Simulation summary

SiH4 adsorbed on (100)-oriented, Co/Si-terminated CoSi after prior adsorption of 8.5 Cl atoms per nm², 1.17 nm² cell by rev-vdW-DF2 (remark: the surface itself rearranges) => Si–H bond distance in the adsorbate 1.49 Å
SiHC(CH3)(NCH3)2 adsorbed on Co(0001) by rev-vdW-DF2 (remark: some starts fell apart, so it may be short-lived) => Si–H bond distance in the adsorbate 1.68 Å
cyclo[C(CH3)(SiH)CHCHCHCH] adsorbed on Sc/Si-terminated ScSi(010) (axes c < a < b) by rev-vdW-DF2 (remark: the program warned about an electronic state) => Si–H bond distance in the adsorbate 1.60 Å
Si2H6 adsorbed on F-precovered Ir(111) with 7.8 F atoms per nm², 1.03 nm² cell by rev-vdW-DF2 (remark: an adsorbed state may be short-lived; only a state on top of the layer, and a chemisorbed one may have been missed; it may split as it lands) => Si–H bond distance in the adsorbate 1.49 Å, r(Si–Si) within the adsorbate 2.38 Å